Calculated properties

At the B3LYP-D4/C-PCM level, the first intermediate in the aqueous cleavage of the Si-O bond of Si(OSiH3)F2-OSiH3 (a cluster model of SiO2) by water (6 further explicit waters, in pure water, associative path; at this point: adduct) shows a d(Si–O) for the bond to the leaving group of 1.651 Å.

At the r2SCAN+rVV10 level, Al-doped layered hexagonal Zn0.67Mg0.33O with charge-compensating cation vacancies (Al on 4.17%, vacancies on 2.08% of cation sites), layers held flat (zero pressure, one Zn29Mg16Al2O48 SQS) shows an effective coordination number of oxygen of 4.5 and a mean bond length of oxygen atoms of 2.019 Å.

According to DFT-HSE06, Fe on Ga's site next to Ge on Ga's site in wurtzite GaN (P63mc) (charge 0, spin 2, about C1 symmetry, nucleus: Ga with 4 N at 1.90 to 2.00 Å, 3.17 Å from the atom with the most spin) (remark: the isotropic part lacks core polarization) has an isotropic hf interaction constant a of ⁶⁹Ga of 8.01 MHz and a ⁶⁹Ga anisotropic hyperfine parameter b (A∥ = a + 2b) of 0.55 MHz.

According to DFT-r2SCAN, Bi on Hf's site in HfSiO4 (I41/amd) (charge -1, atom: Hf with 8 O at 2.09 to 2.36 Å, 3.6 Å from the defect) has a ground-state q_Bader(Hf) of 2.73 e and a defect-induced change in the Bader charge on hafnium of -0.01 e.